First-principles data

| Compound | Space group | Functional | Formation energy per atom [eV/atom] | lab value |
|---|---|---|---|---|
| orthorhombic MgCoMnF<sub>6</sub> | Pnc2, orthorhombic | r2SCAN+U | -3.04 | - |
| tetragonal ScMn<sub>4</sub>P<sub>2</sub> | P4<sub>2</sub>/mnm, tetragonal | r2SCAN | -0.70 | - |
| monoclinic KTlI<sub>2</sub> | Cm, monoclinic | r2SCAN | -1.20 | - |
| cubic FeIr<sub>2</sub>Zn | Fm-3m, cubic | r2SCAN | -0.24 | - |
| orthorhombic beryllium hydride (BeH<sub>2</sub>) | C222, orthorhombic | HSE06 | -0.03 | BeH2 (phase not stated): formation enthalpy = -4.6 kcal/mol (298.15 K) |
| RaSr2TeO6 | R3 | r2SCAN | -2.50 | - |
| rhombohedral MgVN<sub>2</sub> | R-3m, rhombohedral | r2SCAN | -1.18 | - |
| tetragonal TlAuS<sub>2</sub> | P4/mbm, tetragonal | r2SCAN | -0.25 | - |
| monoclinic SbSeOF<sub>7</sub> | Cm, monoclinic | r2SCAN | -2.06 | - |
| triclinic Li<sub>7</sub>CuF<sub>9</sub> | P1, triclinic | r2SCAN | -2.90 | - |
| Y2SbAs | Fd-3m | r2SCAN+rVV10 | -1.60 | - |
| monoclinic LiMnRe<sub>3</sub>O<sub>12</sub> | Pm, monoclinic | PBE+U | -2.19 | - |